Calculated properties

Task: estimate the PBEsol result for a (010)-oriented surface of KGeF₂Cl (space group P2₁/m) (slab thickness = 5.9 Å).
Answer: calculated band gap 3.6 eV

Task: estimate the rev-vdW-DF2 result for Cd4Zn4S3Se5 (space group P3m1).
Answer: calculated widest gap near the Fermi level 0.578 eV and calculated gap between filled and empty levels 0.578 eV

Task: estimate the rev-vdW-DF2 result for a (112̄0)-oriented surface of tungsten molybdenum aluminum nitride WMo₂AlN₄ (space group P3m1) (slab thickness = 5.9 Å) (remark: doubtful: it includes the strain energy of another functional's geometry).
Answer: surface energy 1.6 J/m²

Q: What does PET-MAD-S 1.6 (machine-learned potential) give for the Sc-Ti-Pd-Au compound ScTiPd₃Au₄ (space group Cm)?
A: The transverse speed of sound in a polycrystal is 1.835 km/s and the elastic Debye temperature is 241.2 K.

Task: estimate the r2SCAN result for Cu3NbS2Te2 (space group Cmm2).
Answer: lattice constant a 7.961 Å, lattice constant b 8.290 Å and lattice constant c 5.693 Å

Q: What does r2SCAN give for a (100)-oriented surface of Pd-In-Sn compound Pd₃InSn (space group C2/m) (slab thickness = 14.6 Å)?
A: The density of states within about 0.2 eV of the Fermi level is 0.332 states/eV per atom.

Task: estimate the PBEsol result for a Cl-on-O substitution (site 2 of 2) in barium tin oxide (space group I4/mcm) (1 out of 18).
Answer: lattice constant a 5.963 Å, lattice constant c 8.357 Å, mean distance from the doped site to its 2 nearest neighbours 2.442 Å and change in volume per atom 5.791 %

Task: estimate the AM05 result for a Li-on-Cu substitution (8-fold site) in Ca-Mg-Cu-Sn compound Ca₂MgCu₃Sn₄ (space group C222) (1 out of 9).
Answer: density of states within about 0.4 eV of the Fermi level 0.376 states/eV per atom

Q: What does LDA give for a neutral In vacancy (site 2 of 7) in In7PAsSb5 (space group P1) (28-atom cell, from the pure elements) (remark: doubtful: it includes the strain energy of another functional's geometry)?
A: The defect formation energy is 2.7 eV.

Q: What does MS1 give for a neutral N vacancy (next to 6 Zr) in Zr4Ti3N7 (space group P-1) (28-atom cell)?
A: The density of states within about 0.4 eV of the Fermi level is 0.385 states/eV per atom.

Task: estimate the PBEsol result for the (100) surface of TaW5 (space group C2/m) (14.3 Å film) (remark: doubtful).
Answer: density of states within about 0.2 eV of the Fermi level 0.674 states/eV per atom

Task: estimate the r2SCAN result for a (112̄0)-oriented surface of cadmium mercury sulfide CdHgS₂ (space group R3m) (slab thickness = 6.2 Å).
Answer: ionization potential 5.9 eV